According to DFT (r2SCAN), Mg₂Cd₂S₃Se (Cmm2, orthorhombic) has an atomic volume of 25 Å3/atom.
According to DFT-PBEsol, Sc₃NiZn₂ (P3̄m1, trigonal) has an atomic volume of 17 Å3/atom.